First-principles data

Pt2Mo-type VNi2 (space group Immm) (+2% uniaxial strain along [001]) was studied in HSE06 hybrid DFT, where its minimum optical phonon frequency ω_min at the Γ point (imaginary modes negative) equals 186.9 cm⁻¹. NbMoSi4 (space group No. 12) (under 1.5 GPa pressure) was studied in r2SCAN meta-GGA, where its a equals 8.611 Å, its unit-cell parameter b equals 3.220 Å, its lattice parameter c equals 6.481 Å, its density equals 6.004 g/cm^3, its average nearest-neighbor distance equals 2.624 Å and its shortest Nb–X distance (X in the first shell) equals 2.662 Å.